crystal & symmetry & theory & result \\
\hline
La1 Mg1 N3 Ti1 & Cmcm, No. 63 & r2SCAN meta-GGA & signed distance to the hull of all other phases (positive above) 126 meV atom⁻¹ \\
CuZn2MnInO5 & R3m & r2SCAN+U & volume per atom 12.8 Å³/atom \\